Calculated properties

We ran r2SCAN+rVV10 on orthorhombic Cs2GeCl4 (Pnma) and found that its hole self-trapping energy is 1.17 eV and its depth of the self-trapped hole's level is 2.64 eV. We ran DFT (r2SCAN) on trigonal Sr3Ga3Ge2TaO14 (P321) and found that its hole self-trapping energy is 1.01 eV and its depth of the self-trapped hole's level is 2.44 eV.